DFT results

Task: estimate the AMSET without the carriers' screening of phonons (r2SCAN's bands fitted to HSE06's, with spin-orbit coupling) result for Ca2Bi2Se5 in P-3m1.
Answer: AMSET electron drift mobility at T = 900 K 6 cm² V⁻¹ s⁻¹, maximum n-type power factor at 900 K (AMSET) 4.6 μW/(cm K²), S (AMSET, ne = 10¹⁹ cm⁻³, T = 900 K) -405 uV/K, maximum n-type thermoelectric figure of merit at 900 K for an assumed κL 0.33, second-best-axis μn at 900 K computed with AMSET 9 cm² V⁻¹ s⁻¹ and Fröhlich scattering rate for electrons in the pristine material at 900 K 336.0 per ps

Q: What does AMSET without the carriers' screening of phonons (r2SCAN's bands fitted to HSE06's, with spin-orbit coupling) give for sanmartinite (ZnWO4)?
A: The AMSET electron drift mobility at T = 900 K is 1 cm² V⁻¹ s⁻¹, the maximum n-type power factor at 900 K (AMSET) is 1.7 μW/(cm K²), the S (AMSET, ne = 10¹⁹ cm⁻³, T = 900 K) is -484 uV/K, the maximum n-type thermoelectric figure of merit at 900 K for an assumed κL is 0.15, the second-best-axis μn at 900 K computed with AMSET is 1 cm² V⁻¹ s⁻¹ and the Fröhlich scattering rate for electrons in the pristine material at 900 K is 800.2 per ps.

Task: estimate the AMSET without the carriers' screening of phonons (r2SCAN's bands fitted to HSE06's, with spin-orbit coupling) result for Tl2HgSnTe4 in I-42m.
Answer: AMSET electron drift mobility at T = 900 K 48 cm² V⁻¹ s⁻¹, maximum n-type power factor at 900 K (AMSET) 15.5 μW/(cm K²), S (AMSET, ne = 10¹⁹ cm⁻³, T = 900 K) -303 uV/K, maximum n-type thermoelectric figure of merit at 900 K for an assumed κL 0.85, second-best-axis μn at 900 K computed with AMSET 40 cm² V⁻¹ s⁻¹ and Fröhlich scattering rate for electrons in the pristine material at 900 K 157.9 per ps

Q: What does AMSET without the carriers' screening of phonons (r2SCAN's bands fitted to HSE06's, with spin-orbit coupling) give for HgZn3Se4 in Pmn21?
A: The AMSET electron drift mobility at T = 900 K is 90 cm² V⁻¹ s⁻¹, the maximum n-type power factor at 900 K (AMSET) is 4.4 μW/(cm K²), the S (AMSET, ne = 10¹⁹ cm⁻³, T = 900 K) is -185 uV/K, the maximum n-type thermoelectric figure of merit at 900 K for an assumed κL is 0.31, the second-best-axis μn at 900 K computed with AMSET is 88 cm² V⁻¹ s⁻¹ and the Fröhlich scattering rate for electrons in the pristine material at 900 K is 129.3 per ps.

Task: estimate the AMSET without the carriers' screening of phonons (r2SCAN's bands fitted to HSE06's, with spin-orbit coupling) result for Zn3Mo2O9 in P21/m.
Answer: AMSET electron drift mobility at T = 900 K 0.0 cm² V⁻¹ s⁻¹, maximum n-type power factor at 900 K (AMSET) 0.4 μW/(cm K²), S (AMSET, ne = 10¹⁹ cm⁻³, T = 900 K) -586 uV/K, maximum n-type thermoelectric figure of merit at 900 K for an assumed κL 0.03, second-best-axis μn at 900 K computed with AMSET 0.0 cm² V⁻¹ s⁻¹ and Fröhlich scattering rate for electrons in the pristine material at 900 K 1802.6 per ps

Q: What does AMSET without the carriers' screening of phonons (r2SCAN's bands fitted to HSE06's, with spin-orbit coupling) give for MgZnO2 in P3m1?
A: The AMSET electron drift mobility at T = 900 K is 17 cm² V⁻¹ s⁻¹, the maximum n-type power factor at 900 K (AMSET) is 2.8 μW/(cm K²), the S (AMSET, ne = 10¹⁹ cm⁻³, T = 900 K) is -274 uV/K, the maximum n-type thermoelectric figure of merit at 900 K for an assumed κL is 0.20, the second-best-axis μn at 900 K computed with AMSET is 18 cm² V⁻¹ s⁻¹ and the Fröhlich scattering rate for electrons in the pristine material at 900 K is 274.1 per ps.

Task: estimate the AMSET without the carriers' screening of phonons (r2SCAN's bands fitted to HSE06's, with spin-orbit coupling) result for MgZn3Se4 in I-42m.
Answer: AMSET electron drift mobility at T = 900 K 68 cm² V⁻¹ s⁻¹, maximum n-type power factor at 900 K (AMSET) 4.6 μW/(cm K²), S (AMSET, ne = 10¹⁹ cm⁻³, T = 900 K) -212 uV/K, maximum n-type thermoelectric figure of merit at 900 K for an assumed κL 0.32, second-best-axis μn at 900 K computed with AMSET 66 cm² V⁻¹ s⁻¹ and Fröhlich scattering rate for electrons in the pristine material at 900 K 138.0 per ps

Q: What does AMSET without the carriers' screening of phonons (r2SCAN's bands fitted to HSE06's, with spin-orbit coupling) give for SrBi2Te4 in R-3m?
A: The AMSET electron drift mobility at T = 900 K is 42 cm² V⁻¹ s⁻¹, the maximum n-type power factor at 900 K (AMSET) is 10.2 μW/(cm K²), the S (AMSET, ne = 10¹⁹ cm⁻³, T = 900 K) is -129 uV/K, the maximum n-type thermoelectric figure of merit at 900 K for an assumed κL is 0.34, the second-best-axis μn at 900 K computed with AMSET is 61 cm² V⁻¹ s⁻¹ and the Fröhlich scattering rate for electrons in the pristine material at 900 K is 167.6 per ps.

Q: What does AMSET without the carriers' screening of phonons (r2SCAN's bands fitted to HSE06's, with spin-orbit coupling) give for MgZn4Se5 in P3m1?
A: The AMSET electron drift mobility at T = 900 K is 65 cm² V⁻¹ s⁻¹, the maximum n-type power factor at 900 K (AMSET) is 3.8 μW/(cm K²), the S (AMSET, ne = 10¹⁹ cm⁻³, T = 900 K) is -201 uV/K, the maximum n-type thermoelectric figure of merit at 900 K for an assumed κL is 0.27, the second-best-axis μn at 900 K computed with AMSET is 72 cm² V⁻¹ s⁻¹ and the Fröhlich scattering rate for electrons in the pristine material at 900 K is 138.2 per ps.

Q: What does AMSET without the carriers' screening of phonons (r2SCAN's bands fitted to HSE06's, with spin-orbit coupling) give for Mg2Te3O8 in C2/c?
A: The AMSET electron drift mobility at T = 900 K is 1 cm² V⁻¹ s⁻¹, the maximum n-type power factor at 900 K (AMSET) is 2.2 μW/(cm K²), the S (AMSET, ne = 10¹⁹ cm⁻³, T = 900 K) is -564 uV/K, the maximum n-type thermoelectric figure of merit at 900 K for an assumed κL is 0.19, the second-best-axis μn at 900 K computed with AMSET is 0.0 cm² V⁻¹ s⁻¹ and the Fröhlich scattering rate for electrons in the pristine material at 900 K is 1150.0 per ps.

Q: What does AMSET without the carriers' screening of phonons (r2SCAN's bands fitted to HSE06's, with spin-orbit coupling) give for LaZrO2N in Pnma?
A: The AMSET electron drift mobility at T = 900 K is 6 cm² V⁻¹ s⁻¹, the maximum n-type power factor at 900 K (AMSET) is 6.0 μW/(cm K²), the S (AMSET, ne = 10¹⁹ cm⁻³, T = 900 K) is -373 uV/K, the maximum n-type thermoelectric figure of merit at 900 K for an assumed κL is 0.30, the second-best-axis μn at 900 K computed with AMSET is 4 cm² V⁻¹ s⁻¹ and the Fröhlich scattering rate for electrons in the pristine material at 900 K is 453.9 per ps.

Q: What does AMSET without the carriers' screening of phonons (r2SCAN's bands fitted to HSE06's, with spin-orbit coupling) give for MgCdZn2O4 in I-42m?
A: The AMSET electron drift mobility at T = 900 K is 23 cm² V⁻¹ s⁻¹, the maximum n-type power factor at 900 K (AMSET) is 3.3 μW/(cm K²), the S (AMSET, ne = 10¹⁹ cm⁻³, T = 900 K) is -265 uV/K, the maximum n-type thermoelectric figure of merit at 900 K for an assumed κL is 0.24, the second-best-axis μn at 900 K computed with AMSET is 22 cm² V⁻¹ s⁻¹ and the Fröhlich scattering rate for electrons in the pristine material at 900 K is 237.9 per ps.

Task: estimate the AMSET without the carriers' screening of phonons (r2SCAN's bands fitted to HSE06's, with spin-orbit coupling) result for Cd4BeSe5 in I-4.
Answer: AMSET electron drift mobility at T = 900 K 72 cm² V⁻¹ s⁻¹, maximum n-type power factor at 900 K (AMSET) 4.4 μW/(cm K²), S (AMSET, ne = 10¹⁹ cm⁻³, T = 900 K) -203 uV/K, maximum n-type thermoelectric figure of merit at 900 K for an assumed κL 0.32, second-best-axis μn at 900 K computed with AMSET 72 cm² V⁻¹ s⁻¹ and Fröhlich scattering rate for electrons in the pristine material at 900 K 142.6 per ps

Q: What does AMSET without the carriers' screening of phonons (r2SCAN's bands fitted to HSE06's, with spin-orbit coupling) give for galena (PbS)?
A: The AMSET electron drift mobility at T = 900 K is 53 cm² V⁻¹ s⁻¹, the maximum n-type power factor at 900 K (AMSET) is 12.1 μW/(cm K²), the S (AMSET, ne = 10¹⁹ cm⁻³, T = 900 K) is -247 uV/K, the maximum n-type thermoelectric figure of merit at 900 K for an assumed κL is 0.62, the second-best-axis μn at 900 K computed with AMSET is 53 cm² V⁻¹ s⁻¹ and the Fröhlich scattering rate for electrons in the pristine material at 900 K is 181.2 per ps.

Task: estimate the AMSET without the carriers' screening of phonons (r2SCAN's bands fitted to HSE06's, with spin-orbit coupling) result for BaAg2SnS4 in I222.
Answer: AMSET electron drift mobility at T = 900 K 15 cm² V⁻¹ s⁻¹, maximum n-type power factor at 900 K (AMSET) 2.9 μW/(cm K²), S (AMSET, ne = 10¹⁹ cm⁻³, T = 900 K) -295 uV/K, maximum n-type thermoelectric figure of merit at 900 K for an assumed κL 0.23, second-best-axis μn at 900 K computed with AMSET 14 cm² V⁻¹ s⁻¹ and Fröhlich scattering rate for electrons in the pristine material at 900 K 309.1 per ps

Q: What does AMSET without the carriers' screening of phonons (r2SCAN's bands fitted to HSE06's, with spin-orbit coupling) give for Mg3Se2S in Cc?
A: The AMSET electron drift mobility at T = 900 K is 31 cm² V⁻¹ s⁻¹, the maximum n-type power factor at 900 K (AMSET) is 4.3 μW/(cm K²), the S (AMSET, ne = 10¹⁹ cm⁻³, T = 900 K) is -257 uV/K, the maximum n-type thermoelectric figure of merit at 900 K for an assumed κL is 0.27, the second-best-axis μn at 900 K computed with AMSET is 30 cm² V⁻¹ s⁻¹ and the Fröhlich scattering rate for electrons in the pristine material at 900 K is 220.3 per ps.